Computed values

trigonal Ca2Ga2Se2S3 in P-3m1 | r2SCAN+rVV10 | G: 21 GPa | Young's modulus: 54 GPa
orthorhombic Y16CoSi31 in Fmm2 | r²SCAN | G: 34 GPa | Young's modulus: 91 GPa
trigonal CoAl35As36 in P-3m1 | r²SCAN | G: 44 GPa | Young's modulus: 114 GPa
monoclinic Hf4GeSb7 in Pm | r²SCAN | G: 59 GPa | Young's modulus: 146 GPa
FePd4 in P4/mmm | r²SCAN | G: 68 GPa | Young's modulus: 182 GPa
tetragonal AuSn3 in I-42m | r2SCAN+rVV10 | G: 19 GPa | Young's modulus: 51 GPa
Sc2MgIr3 in Cmmm | r²SCAN | G: 83 GPa | Young's modulus: 215 GPa
rhombohedral MgSnF6 in R-3 | r2SCAN+rVV10 | G: 34 GPa | Young's modulus: 74 GPa
MgZnTe2 in P-4m2 | r²SCAN | G: 18 GPa | Young's modulus: 47 GPa
monoclinic Lu2Mo3O12 in C2/c | r²SCAN | G: 39 GPa | Young's modulus: 101 GPa
Sr2Sn in Pnma | r2SCAN+rVV10 | G: 17 GPa | Young's modulus: 41 GPa
ZnZr8N4 in I4/m | GGA-PBEsol | G: 64 GPa | Young's modulus: 168 GPa
ε-CoSi | DFT-LDA | G: 133 GPa | Young's modulus: 340 GPa
B19′ ZrCu | r²SCAN | G: 37 GPa | Young's modulus: 101 GPa; vs measured: ZrCu (amorphous): shear modulus = 28.7 GPa (ultrasonic velocity), Young's modulus = 85.3 GPa (293 K)
Ba2As2Se5 in P21 | r²SCAN | G: 14 GPa | Young's modulus: 36 GPa
hexagonal Ca3SbBO3 in P63/mmc | r2SCAN+rVV10 | G: 47 GPa | Young's modulus: 115 GPa
rhombohedral Ti2SbTe2 in R-3m | r2SCAN+D4 | G: 22 GPa | Young's modulus: 56 GPa
orthorhombic Cu3AsS4 | GGA-PBEsol | G: 36 GPa | Young's modulus: 95 GPa; vs measured: Cu3AsS4 (phase not stated): shear modulus = 47.5 GPa (298 K, ultrasound), Young's modulus = 132 GPa (298 K)
monoclinic Hf3TiN2 in Pm | r²SCAN | G: 108 GPa | Young's modulus: 275 GPa
calcium ferrite-type SrIn2O4 | r²SCAN | G: 71 GPa | Young's modulus: 184 GPa
tetragonal Mg3Pt4Al in P4/mmm | r²SCAN | G: 64 GPa | Young's modulus: 168 GPa
monoclinic Ag2ZnSnTeS3 in Cm | r2SCAN+rVV10 | G: 16 GPa | Young's modulus: 44 GPa
tetragonal Tm3Mg2Al in P4/mmm | r²SCAN | G: 32 GPa | Young's modulus: 80 GPa
SrZn(SO3)2 in P21/c | r²SCAN | G: 13 GPa | Young's modulus: 33 GPa